[B2GP-PLYP-D3(BJ)//ωB97X-D3(BJ)] gas-phase ion-pair formation e⁻ + Ga(MeCp)Me → GaMe⁺ + MeCp⁻ + e⁻ (remark: not checked against measurements): Eth (thermochemical, 0 K) = 7.38 eV
[r2SCAN meta-GGA] wurtzite AlN with Sr on 25% of the cation sites and Zr on 25% of the cation sites, stress-free, one quasi-random Al24Sr12Zr12N48 cell, single domain (remark: not checked against measurements): C11 = 203 GPa, C12 = 112 GPa, C13 = 95 GPa, C33 = 140 GPa, C44 = 63 GPa
[transition-state theory on rev-vdW-DF2//r²SCAN+rVV10] clean (110) surface of tungsten, reaction Si(nBu)(OH)3 → C4H11O3Si* + H* (by C-H scission; Si(nBu)(OH)3 = butyltrihydroxysilane), lateral cell area 1.13 nm², under 10 Pa of gas (remark: this method missed its lab check on sticking probabilities; assumes that the H is carried off; crowded by its periodic images; the adsorbed molecule has a nearly broken bond; with estimated vibrations): log10 of the net turnover frequency in s⁻¹ at 150 °C, neglecting competing reactions = 4.0, log10 of the net turnover frequency in s⁻¹ at 250 °C, neglecting competing reactions = 4.3, log10 of the net turnover frequency in s⁻¹ at 350 °C, neglecting competing reactions = 4.2, log10 of the net turnover frequency in s⁻¹ at 450 °C, neglecting competing reactions = 3.8
[r²SCAN on HSE06 geometries] β-Si3N4 in P63/m, B on Si's site next to interstitial H, charge -1, spin 1/2, about C1 symmetry, nucleus: Si with 4 N at 1.73 to 1.76 Å, 2.63 Å from the atom with the most spin (remark: this charge is never the stable one): local spin population from Voronoi analysis = -0.001 electrons
[r²SCAN ΔSCF on r²SCAN+rVV10 geometries] TiN(100) (clean surface), C atom (bonded to 3 H and Pt; one of 3 alike) of intact adsorbed Pt(MeCp)Me3, at a coverage of 0.86/nm² (remark: its lab check passed, but had no case like this; partly dissociated, with a bond stretched by over 18%): binding energy Eb of the carbon 1s level with respect to the Fermi energy after calibration to one experimental line = 283.97 eV
[transition-state theory on r²SCAN+rVV10] mono-Cl-terminated Si(100)-(2×1) (one Cl bonded to each dimer atom), etch step (*Si)SiCl3 → *SiCl + SiCl2(g) (SiCl2 leaving; once the site has reacted with 2 Cl2), in-plane supercell area: 1.18 nm2 (remark: this method missed its lab check on barriers; includes the strain of a crowded layer): log10 of the rate constant for crossing the barrier (in s⁻¹) at 25 °C = -2.2, log10 of the rate constant for crossing the barrier (in s⁻¹) at 250 °C = 4.3, log10 of the rate constant for crossing the barrier (in s⁻¹) at 600 °C = 7.8
[scalar-relativistic r²SCAN] free pair of neutral oxygen and chlorine atoms, lowest-energy electronic solution found, head-on encounter, energy as ECM (remark: not checked against measurements): distance of closest approach at 1 eV = 1.222 Å, distance of closest approach at 3 eV = 1.172 Å, distance of closest approach at 10 eV = 1.066 Å, distance of closest approach at 30 eV = 0.925 Å, distance of closest approach at 100 eV = 0.739 Å, distance of closest approach at 300 eV = 0.543 Å
[r²SCAN+rVV10//rev-vdW-DF2] breakdown of Rh(PF3)2 already adsorbed on rhodium (111) into Rh(PF3)* and PF3* (remark: this method puts whole depositions too far uphill; the slab's lower magnetic state isn't used): ΔrE for separately adsorbed species = -0.13 eV
[harmonic transition-state theory on rev-vdW-DF2] the reaction Mo((CH3)3CN)2* → Mo(CH3C(CH2)(CH3)N)((CH3)3CN)* + H* on Si-terminated tetragonal MoSi2(112) (remark: this method missed its lab check on barriers): log10 of the forward rate coefficient in s⁻¹ at 200 °C = -4.5, log10 of the forward rate coefficient in s⁻¹ at 300 °C = -1.5, log10 of the forward rate coefficient in s⁻¹ at 400 °C = 0.7, log10 of the reverse reaction rate per site in s⁻¹ at unit coverages and 300 °C = -6.7
[r²SCAN+rVV10] germanium-doped ZrO2, monoclinic P21/c polymorph, 3.12% cation-site doping, cell and ions relaxed to zero stress, single Zr31GeO64 SQS cell (remark: not checked against measurements): mean optical dielectric constant = 4.87
[ωB97M-V//PBE0-D3(BJ)] gas-phase reaction GaCl3(C2H4) → GaCl3 + C2H4 (remark: this method missed its lab check): ΔH_diss(298 K) of the bond = 44.7 kJ mol⁻¹, ΔrG (298 K, 1 bar) = 6 kJ mol⁻¹, ΔrG (500 K, 1 bar) = -22 kJ mol⁻¹, ΔrG (700 K, 1 bar) = -48 kJ mol⁻¹
[ωB97M-V//ωB97X-D3(BJ)] gas-phase dissociative electron attachment e⁻ + Rh(MeCp) → Rh⁻ + MeCp (remark: not checked against measurements; an atom's spin-orbit lowering may be too small): Eth (thermochemical, 0 K) = 2.19 eV